We ran EAM (force field) on Al12Ag3Au (Im-3m, No. 229) (remark: doubtful: the cell and its end members may not have kept one structure) and found that its ΔE_mix vs. Pm-3m Al3Ag and Pm-3m Al3Au is -2.000 meV atom⁻¹.